Compound, Symmetry, Case, Functional, Remark, Ionization energy [eV], experiment
PbSnO2, P4mm, "2D slab, 1-layer", LDA, doubtful, 5.86, -
(110) zincblende SnC surface, F-43m, H-terminated 7.2 Å slab, WC, -, 4.55, -
InTe, P-6m2, "sheet, 3 layers", PBE+D3, -, 4.81, -
In2S3, R-3c, "(10-11) surface, 8.2 Å film", PBE, -, 6.72, -
(100) LiAlBr4 surface, Cmmm, 12.6 Å thick, PW91, -, 6.19, -
(001) NaCl-type NaBr surface, -, 9.1 Å thick, HSE06@PBE, -, 7.26, -
WMoS4, Cm, "2D slab, 1-layer", LDA, -, 6.09, -
Zr2SnPtS8, C2/m, "sheet, 2 layers", PBE+D3(BJ), -, 6.39, -
(001) InAs surface, Pa-3, 3.8 Å thick, PBEsol, -, 5.35, InAs (F-43m): ionisation energy = 5.42 eV
(100) R-Nb2O5 surface, C2/m, 6.5 Å thick, revPBE, -, 5.52, Nb2O5 (phase not stated): ionisation energy = 7.79 eV
3R-MoSe2, -, "2D slab, 3 layers thick", LDA, doubtful, 5.01, -
Sc2InN3, Immm, "(001) surface, 14.4 Å film", PBEsol, -, 3.72, -